Calculated properties

When tetragonal ZrRuAu2 (space group P4/mmm) is calculated with GGA-PBEsol (remark: doubtful), the density of states within about 0.4 eV of the Fermi level is 0.231 states/eV per atom. We ran r²SCAN on the (110) surface of TiSnS4 (space group Imma) (7.5 Å film) and found that its ionization energy is 6.39 eV.